With r2SCAN+U, we obtain for monoclinic Sr₂Fe(CO₃)F₅ (P2₁/c) a formation enthalpy of -3.04 eV atom⁻¹.

Calculations on TaPd6Cu (P4/mmm) with DFT-r2SCAN yield a formation enthalpy of -0.34 eV atom⁻¹.

With r2SCAN+rVV10, we obtain for monoclinic potassium sodium gallium bromide K₂NaGaBr₄ (P2/m) a formation enthalpy of -1.54 eV atom⁻¹.

Calculations on monoclinic In-Ga-Sn compound In₃Ga₂Sn₄ (C2/c) with DFT-r2SCAN yield a formation enthalpy of 0.10 eV atom⁻¹.

With DFT-r2SCAN, we obtain for orthorhombic lanthanum palladium platinum germanide La₃Pd₂Pt₂Ge₄ (Immm) a formation enthalpy of -1.06 eV atom⁻¹.

With r2SCAN+rVV10, we obtain for trigonal cerium gadolinium gallium iodide CeGdGa₂I₂ (P3m1) a formation enthalpy of -1.20 eV atom⁻¹.

Calculations on tetragonal Y-Zr-Zn compound YZr₄Zn₅ (P4/mmm) with DFT-r2SCAN yield a formation enthalpy of -0.32 eV atom⁻¹.

Calculations on monoclinic Ca₃Mo₂Si₄O₁₄ (C2/c) with r2SCAN+U yield a formation enthalpy of -2.98 eV atom⁻¹.

With DFT-r2SCAN, we obtain for rhombohedral silver titanium selenide AgTi₃Se₆ (R3̄) a formation enthalpy of -1.15 eV atom⁻¹.

Calculations on La4SnPSe2 (P2/m) with r2SCAN+rVV10 yield a formation enthalpy of -1.83 eV atom⁻¹.

With r2SCAN+U, we obtain for tetragonal Ca₃FeAlHf₂SiO₁₂ (I4̄2d) a formation enthalpy of -3.37 eV atom⁻¹.

With DFT-r2SCAN, we obtain for Tl2Mg2Mo3O12 (P213) a formation enthalpy of -2.19 eV atom⁻¹.

With r2SCAN+rVV10, we obtain for C5H3N3O5 (Pna21) a formation enthalpy of -0.23 eV atom⁻¹.

Calculations on SrGeMoO5 (C2/c) with r2SCAN+U yield a formation enthalpy of -2.42 eV atom⁻¹.

Calculations on orthorhombic lanthanum rhodium germanide La₃Rh₂Ge₇ (Cmmm) with DFT-r2SCAN yield a formation enthalpy of -0.78 eV atom⁻¹.

Calculations on CaGaSi (P63/mmc) with DFT-r2SCAN yield a formation enthalpy of -0.53 eV atom⁻¹.